Al₂TiCl₈ (#15) was studied in r2SCAN+U+rVV10, where its max. atomic-sphere spin moment ms equals 1.58 μ_B. Ba₄Zn₆F₁₉ (#197) was studied in r²SCAN, where its interband ε2 averaged over 800–2500 nm equals 0.40. Within r²SCAN, Hf₂ZrNiPd₃As₄ (#6) is found to have an average volume of hafnium atoms by Bader partitioning of 13.8 Å^3, an average volume of zirconium atoms by Bader partitioning of 13.8 Å^3, an average volume of nickel atoms by Bader partitioning of 13.4 Å^3, an average volume of palladium atoms by Bader partitioning of 17.9 Å^3 and an average volume of arsenic atoms by Bader partitioning of 20.9 Å^3. Within r²SCAN, Zr₆ZnSn₂ (#189) is found to have a volume per atom of 22.2 Å³ per atom. ScTi₄Co₅ (#123) was studied in r²SCAN, where its K0 equals 146 GPa. Zr2Co5AlB2 (P4/mbm) was studied in r²SCAN, where its K0 equals 204 GPa. TiFe₂Al₅ (#139) was studied in r²SCAN, where its principal EFG component Vzz at the Ti site equals -0.16 ×10²¹ V/m², its η of the EFG at Ti equals 0.00, its absolute value of eQV_zz/h at the titanium nucleus equals 0.955 MHz, its position of the highest-frequency peak in the titanium NQR spectrum equals 0.205 MHz, its principal EFG component Vzz at the Fe site equals 0.18 ×10²¹ V/m² and its η of the EFG at Fe equals 0.00. Within r²SCAN, CaCm(PO₄)₂ (#2) is found to have a product of resistivity and electron mean free path along the least favourable axis of 106 ×10⁻¹⁶ Ω m² and a transport spin polarization Pt of 100 %. Within r2SCAN+rVV10, Cs₂Ag₂TiTe₄ (#21) is found to have a distance to the convex hull of 0.0 meV atom⁻¹, an E_coh per atom of 3.40 eV/atom, a density of 5.46 g/cm³ and a ΔHf (incl. SOC) of -0.863 eV/atom. Within r²SCAN, ZrTaSi (Pnma) (remark: metallic, and in good metals electrons carry most of the heat) is found to have an electronic thermal conductivity from the Wiedemann–Franz law at 300 K of 23 W/(m K), a bulk modulus divided by modulus of rigidity of 1.71, a longitudinal sound velocity of 5.72 km/s, a vt of 3.28 km/s, a mean acoustic wave velocity of 3.64 km/s, a Debye characteristic temperature of 414 K and a κph,min of 1.0 W/(m K). Sc₃Mg₂In (#164) was studied in r²SCAN, where its principal EFG component Vzz at the Mg site equals 0.08 ×10²¹ V/m², its η of the EFG at Mg equals 0.51, its absolute value of eQV_zz/h at the magnesium nucleus equals 0.401 MHz, its position of the highest-frequency peak in the magnesium NQR spectrum equals 0.115 MHz, its principal EFG component Vzz at the In site equals -0.55 ×10²¹ V/m² and its η of the EFG at In equals 0.08. KTl2NpF8 (I-4m2) was studied in HSE, where its calculated energy band gap equals 2.00 eV. B2 CoBe was studied in r2SCAN+SOC, where its mL(Co) with spins along the a direction equals 0.038 μ_B. Ba2Pt6BAs (R-3m) was studied in r²SCAN, where its interband ε2 at 0.5 eV equals 93, its interband ε2 at 0.75 eV equals 38, its interband ε2 at 1 eV equals 25, its interband ε2 at 1.25 eV equals 22, its interband ε2 at 1.5 eV equals 20 and its interband ε2 at 2 eV equals 21. Within r2SCAN+U, Ag₂CuFeF₇ (#15) is found to have a band gap pressure coefficient of -25.4 meV/GPa, a calculated band gap volume deformation potential of 1.74 eV, a calculated V(∂Eg^dir/∂V) of 1.64 eV, a logarithmic derivative of the magnetic moment with respect to volume of 0.01 and a bulk modulus B of 68.6 GPa. Rb₂NbI₄Br₂ (#12) was studied in r2SCAN+rVV10, where its Nb–Br nearest-neighbor distance equals 2.53 angstrom, its Nb–I nearest-neighbor distance equals 2.83 angstrom and its Rb–Br nearest-neighbor distance equals 3.66 angstrom. BaCu5As3 (Cmcm) was studied in r²SCAN, where its L* (CIELAB colour) equals 70, its CIELAB red-green coordinate a* equals -4, its b* (CIELAB color) equals -4 and its chroma in the CIE L*a*b* colour space equals 6. Within r2SCAN+rVV10, Tl2SnTe3 (Pnma) is found to have a Sn–Te nearest-neighbor distance of 2.75 angstrom and a Tl–Te nearest-neighbor distance of 3.34 angstrom. Within r²SCAN, SrIr₃Sn₂ (#191) is found to have a modulus of rigidity of 78.2 GPa, a modulus of elasticity of 199 GPa, a Poisson's ratio of 0.27, a density of 12.3 g/cm³, a bulk modulus B of 140 GPa and an A^U of 0.17. Within r2SCAN+rVV10, Rb₂Sn₂Te₃ (#15) is found to have a mean Bader charge on rubidium atoms of 0.79 e, a mean Bader charge on tin atoms of 0.57 e and a mean Bader charge on tellurium atoms of -0.91 e. Na₄In₃AlSe₈ (#166) was studied in r²SCAN, where its Al–Se nearest-neighbor distance equals 2.64 angstrom, its In–Se nearest-neighbor distance equals 2.75 angstrom and its Na–Se nearest-neighbor distance equals 2.98 angstrom. Within r²SCAN, ZrMo3B2C2 (Amm2) (remark: metallic, and in good metals electrons carry most of the heat) is found to have a bulk modulus divided by modulus of rigidity of 1.57, a longitudinal sound velocity of 8.19 km/s, a vt of 4.81 km/s, a mean acoustic wave velocity of 5.33 km/s, a Debye characteristic temperature of 713 K and a κph,min of 2.0 W/(m K). Within r²SCAN, LaMgIrO₆ (#149) is found to have a Js of 0.19 T and a spin polarization of the density of states at the Fermi level of 100 %. Within r²SCAN, Ac₂(CN₂)S₂ (#12) is found to have a volume per atom of 22.3 Å³ per atom. Ho3CuSnS7 (P63) was studied in r²SCAN, where its m*_DOS (electrons) equals 1.3 m_e, its effective density of states in the conduction band at 300 K equals 3.8e+19 cm⁻³, its energy offset of the second conduction band from the first equals 0.34 eV, its effective hole mass equals 1.3 m_e, its mh* (DOS) equals 1.9 m_e and its VB effective density of states at 300 K equals 6.6e+19 cm⁻³. Within r2SCAN+U+rVV10, Co2InBr8 (C2/m) is found to have an absolute value of eQV_zz/h at the indium nucleus of 145 MHz and a position of the highest-frequency peak in the indium NQR spectrum of 24.1 MHz. Within r2SCAN+U+rVV10, Na₃Tl₃MnCl₈ (#166) is found to have a calculated Eg^dir of 3.29 eV and a calculated band-gap energy (incl. SOC) of 3.06 eV. Fr₃NpCl₆ (#12) was studied in r2SCAN+U, where its magnetic moment on the neptunium atom equals 3.70 μ_B. Within r²SCAN, CaIrO3 (P6322) is found to have a spectral extent of optical hyperbolicity of 1.44 eV and an interband ε2 averaged over 800–2500 nm of 0.23. Fr₂NaCdF₆ (#225) was studied in r²SCAN, where its magnetic moment on the cadmium atom equals 0.19 μ_B and its magnetic moment on the fluorine atom equals 0.14 μ_B. AgFeMo₂O₈ (#15) was studied in r2SCAN+U, where its Mo–O nearest-neighbor distance equals 1.73 angstrom, its Fe–O nearest-neighbor distance equals 1.98 angstrom and its Ag–O nearest-neighbor distance equals 2.35 angstrom. Ba₂AlSbO₆ (#225) was studied in HSE, where its calculated energy band gap equals 3.27 eV.